r2SCAN meta-GGA run on interstitial Cl in amorphous In-Ga-Zn oxide (In:Ga:Zn = 1:2:1), at a site where it rests at charge -1 as a chloride ion, with Cl bonded to Ga at 2.28 Å, In at 2.57 Å, Fermi level at the conduction band minimum, against ½Cl2 (remark: a learned potential made the glass; not checked against measurements; one site in one model; includes a lasting rearrangement of the glass) finished: formation energy of the defect in the -1 charge state = -1.83 eV
HSE06 (relaxed in HSE06) run on self-trapped holes (a peroxide at charge +2) in amorphous InGaZnO4 (cooled at 3 K/ps), mean over sites at the top of the valence band, Fermi level at the conduction band minimum, against the perfect film (remark: a learned potential made the glass; not checked against measurements, and a related check on crystals missed) finished: formation energy of the defect in the +2 charge state = 3.33 eV, formation energy of the defect in the +1 charge state = 2.03 eV
r²SCAN+rVV10//rev-vdW-DF2 run on Mo(CH3C(CH2)(CH3)N)((CH3)3CN)(N(CH3)2)2 adsorbed on Mo(111) (remark: the same calculation in rev-vdW-DF2 missed its lab check) finished: ΔEf [Mo(s), CH4(g), NH3(g), H2(g) reference] = 6.76 eV
RPBE//rev-vdW-DF2 run on atomic N adsorbed on Co/Si-terminated CoSi(100) precovered with 9.4 SiCl per nm², 1.17 nm² cell (remark: the same calculation in rev-vdW-DF2 missed its lab check on clean surfaces) finished: formation energy (reference species: NH3(g), H2(g)) = 2.17 eV, ΔE_ads relative to the clean surface (positive = weaker adsorption) = 0.99 eV
RPBE//rev-vdW-DF2 run on CNH2 adsorbed on Al-terminated γ-TiAl(110) (remark: the same calculation in rev-vdW-DF2 missed its lab check) finished: energy of formation from CH4(g), NH3(g) and H2(g) = 1.70 eV
HSE06 hybrid DFT run on H_O (one H on an O site) in amorphous In-Ga-Zn oxide with In:Ga:Zn = 2:1:1, mean over sites, Fermi level at the conduction band minimum, against ½O2 and ½H2 (remark: a learned potential made the glass; not checked against measurements; some of its traps are shallow in r2SCAN, and may ionise in a larger cell) finished: formation energy of the defect in the -1 charge state = 4.80 eV
HSE06 hybrid DFT run on N_O defect in a-Ga-Zn-O (Ga/Zn = 5/1), at an O site originally bonded to Ga at 1.82 Å, Ga at 1.84 Å, Ga at 1.95 Å, Fermi level at the conduction band minimum, against ½N2 and ½O2 (remark: a learned potential made the glass; not checked against measurements, and a related check on crystals missed; a single hole may be bound too weakly; one site in one model; may include the glass's own relaxation) finished: formation energy of the defect in the 0 charge state = 4.57 eV
HISS run on O interstitial in amorphous In-Ga-Zn-O (In:Ga:Zn = 2:3:1), at a site where it rests at charge 0 as a peroxide ion, with O bonded to In at 2.12 Å, In at 2.19 Å, and O bonded to Ga at 2.00 Å, Ga at 2.03 Å, Fermi level at the conduction band minimum, against ½O2 (remark: a learned potential made the glass; not checked against measurements, and a related check on crystals missed; a single hole may be bound too weakly; one site in one model) finished: formation energy of the defect in the -1 charge state = -0.37 eV
optB88-vdW//rev-vdW-DF2 run on C2 adsorbed on Si-terminated NiSi2(111) (remark: the same calculation in rev-vdW-DF2 missed its lab check) finished: formation energy (reference species: CH4(g), H2(g)) = 4.44 eV
rev-vdW-DF2 run on Ti(HBr)NBr3 adsorbed on N/Ti-terminated TiN(100) (remark: this method missed its lab check) finished: ΔEf [Ti(s), HBr(g), NH3(g), H2(g) reference] = -6.99 eV
HSE06 hybrid DFT run on interstitial H near the interface of monoclinic HfO2(001) on amorphous SiO2, 1.6 Å into the amorphous SiO2 from interface 1, bonded to 1 O at charge +1, bonded to 1 Si at charge -1, Fermi level at the VBM of monoclinic HfO2, against H2 molecules (remark: one site in one model; not checked against measurements) finished: formation energy, charge state +1 = -4.10 eV
rev-vdW-DF2 run on Hf(NH3)Cl2 adsorbed on HfN(100) exposing both Hf and N atoms (remark: this method missed its lab check; the program warned about an electronic state) finished: ΔEf [Hf(s), HCl(g), NH3(g), H2(g) reference] = -5.30 eV
HSE06 (relaxed in HSE06) run on Cl_O defect in a-In-Ga-Zn-O with a cation ratio of In:Ga:Zn = 2:1:2, mean over sites, Fermi level at the conduction band minimum, against ½Cl2 and ½O2 (remark: a learned potential made the glass; not checked against measurements; some of its traps are shallow in r2SCAN, and may ionise in a larger cell) finished: formation energy of the defect in the -1 charge state = 3.54 eV
HSE06 hybrid DFT run on N_O defect in amorphous In2O3, at an O site originally bonded to In at 2.12 Å, In at 2.13 Å, In at 2.26 Å, In at 2.36 Å, Fermi level at the conduction band minimum, against ½N2 and ½O2 (remark: a learned potential made the glass; not checked against measurements, and a related check on crystals missed; a single hole may be bound too weakly; one site in one model) finished: formation energy of the defect in the 0 charge state = 4.88 eV
DD-PBE0 run on N_O defect in a-In-Ga-Zn-O with a cation ratio of In:Ga:Zn = 2:2:1, at an O site originally bonded to Ga at 1.86 Å, In at 2.09 Å, In at 2.23 Å, Fermi level at the conduction band minimum, against ½N2 and ½O2 (remark: a learned potential made the glass; not checked against measurements, and a related check on crystals missed; one site in one model; includes a lasting rearrangement of the glass) finished: formation energy of the defect in the +1 charge state = 6.07 eV
r²SCAN+rVV10//rev-vdW-DF2 run on Al(CH3)2(ads) on Al3Ti(110) with Al termination (remark: the same calculation in rev-vdW-DF2 missed its lab check; some starts fell apart, so it may be short-lived) finished: formation energy relative to Al(s), CH4(g) and H2(g) = 0.50 eV
r2SCAN meta-GGA run on amorphous In-Ga-O (In:Ga = 2:1) containing one interstitial N2 molecule, at a site beside a void where it rests at charge 0 as an N2 molecule, with N bonded to no metal, and N bonded to no metal, Fermi level at the conduction band minimum, against N2 gas (remark: a learned potential made the glass; not checked against measurements; without dispersion; one site in one model) finished: formation energy of the defect in the 0 charge state = 1.05 eV
RPBE//rev-vdW-DF2 run on CH3N(C)CH2CCH2/Ni(111) adsorption system (remark: the same calculation in rev-vdW-DF2 missed its lab check) finished: energy of formation from CH4(g), NH3(g) and H2(g) = 7.28 eV
r²SCAN+rVV10//rev-vdW-DF2 run on cyclo[C(CH2CH3)(SiCl2)CHCHCHCH] on Ru/Si-terminated RuSi(110) in the CsCl structure type (remark: the same calculation in rev-vdW-DF2 missed its lab check) finished: formation energy w.r.t. CH4(g) + SiH4(g) + HCl(g) + H2(g) = 4.06 eV
optB88-vdW//rev-vdW-DF2 run on Ir(EtCp) adsorbed on Si-terminated IrSi(011) (axes b < a < c) (remark: the same calculation in rev-vdW-DF2 missed its lab check) finished: formation energy relative to Ir(s), CH4(g) and H2(g) = 5.71 eV
HSE06 hybrid DFT run on an O vacancy near the interface of amorphous HfO2 on amorphous InGaZnO4, 0.7 Å into the amorphous InGaZnO4 from interface 1, at a site bonded to 1 Hf + 1 In + 1 Zn, Fermi level at the VBM of amorphous InGaZnO4, against O2 molecules (remark: one site in one model; not checked against measurements) finished: formation energy, charge state 0 = 3.94 eV
r2SCAN meta-GGA run on extra hydrogen atom in an interstitial position near the boundary between HfO2/SiO2 and the (001) face of Si0.75Ge0.25 strained to match silicon, 1.0 Å into the Si0.75Ge0.25 from interface 1, the upper (001) face of Si0.75Ge0.25 against SiO2, bonded to 2 Si at charge +1, bonded to 1 Si at charge -1, Fermi level at the VBM of Si0.75Ge0.25, against H2 molecules (remark: one site in one model; probably a metastable form; its depth differs with its charge; not checked against measurements) finished: formation energy, charge state -1 = 1.45 eV
HISS run on N_O defect in amorphous Ga2O3, at an O site originally bonded to Ga at 1.86 Å, Ga at 1.94 Å, Ga at 2.05 Å, Ga at 2.08 Å, Fermi level at the conduction band minimum, against ½N2 and ½O2 (remark: a learned potential made the glass; not checked against measurements, and a related check on crystals missed; one site in one model) finished: formation energy of the defect in the +1 charge state = 6.49 eV, formation energy of the defect in the -1 charge state = 2.85 eV
HSE06 hybrid DFT run on extra O atom at an interstitial site near the amorphous Al2O3/amorphous InGaZnO4 interface, 2.3 Å into the amorphous InGaZnO4 from interface 1, bonded to 2 O at charge +2, bonded to 2 Ga + 1 Zn at charge -2, Fermi level at the VBM of amorphous InGaZnO4, against O2 molecules (remark: one site in one model; includes a wider rearrangement of the stack; the defect moves or rebonds away from this site; not converged with the cell's size; not checked against measurements) finished: formation energy, charge state -2 = 4.11 eV
optB88-vdW//rev-vdW-DF2 run on adsorbed SiHOCH(CH3)2 on Si-terminated C54-TiSi2(111) (remark: the same calculation in rev-vdW-DF2 missed its lab check) finished: formation energy w.r.t. CH4(g) + H2O(g) + SiH4(g) + H2(g) = 0.64 eV
DD-PBE0 run on F_O defect in a-In-Ga-O (In/Ga = 1/5), at an O site originally bonded to Ga at 1.87 Å, Ga at 1.91 Å, Ga at 1.92 Å, Fermi level at the conduction band minimum, against ½F2 and ½O2 (remark: a learned potential made the glass; not checked against measurements; one site in one model; includes a lasting rearrangement of the glass) finished: formation energy of the defect in the +1 charge state = 0.00 eV, formation energy of the defect in the -1 charge state = 0.48 eV
optB88-vdW//rev-vdW-DF2 run on SiCl3 adsorbed on Ir(111) (remark: the same calculation in rev-vdW-DF2 missed its lab check) finished: energy of formation from HCl(g), SiH4(g) and H2(g) = -4.28 eV
rev-vdW-DF2 run on Ta(cyclo[CCHCHCHCH])(CO)4 adsorbed on Si-terminated TaSi2(10-12) (remark: this method missed its lab check; the surface itself rearranges) finished: ΔEf [Ta(s), CH4(g), H2O(g), H2(g) reference] = 11.61 eV
HSE06 hybrid DFT run on a Ge vacancy near the interface of pseudomorphic Si0.5Ge0.5 on Si(001), 3.5 Å into the Si0.5Ge0.5 from interface 1, at a site bonded to 2 Ge + 2 Si, Fermi level at the VBM of Si0.5Ge0.5, against Ge (remark: one site in one model; not checked against measurements) finished: formation energy, charge state -1 = 3.54 eV, formation energy, charge state -2 = 3.96 eV
r²SCAN+rVV10//rev-vdW-DF2 run on Al(N(CH3)2)(Me-amd) adsorbed on Al/Ni-terminated NiAl(110), Me-amd: N,N'-dimethylacetamidinate (remark: the same calculation in rev-vdW-DF2 missed its lab check) finished: ΔEf [Al(s), CH4(g), NH3(g), H2(g) reference] = 3.49 eV
HSE06 hybrid DFT run on O at an interstitial site in amorphous Ga-Zn oxide (Ga:Zn = 2:1 at. ratio), at a site where it rests at charge 0 as a peroxide ion, with O bonded to Ga at 2.06 Å, Ga at 2.22 Å, and O bonded to Ga at 1.95 Å, Ga at 2.08 Å, Fermi level at the conduction band minimum, against ½O2 (remark: a learned potential made the glass; not checked against measurements, and a related check on crystals missed; one site in one model) finished: formation energy of the defect in the 0 charge state = 1.28 eV, formation energy of the defect in the -2 charge state = -1.54 eV
DD-PBE0 run on interstitial N2 in a-InGaZnO with In:Ga:Zn = 3:2:1, at a site beside a void where it rests at charge 0 as an N2 molecule, with N bonded to no metal, and N bonded to no metal, Fermi level at the conduction band minimum, against N2 gas (remark: a learned potential made the glass; not checked against measurements; without dispersion; one site in one model) finished: formation energy of the defect in the 0 charge state = 0.61 eV